Calculated properties

Compound, Symmetry, Method, Computed band gap E_g [eV]
Nb₂WSiGe₅, "C2, #5", DFT-HSE06, 0.0
TaWCo₃Al₃, "Pmm2, #25", DFT-HSE06, 0.0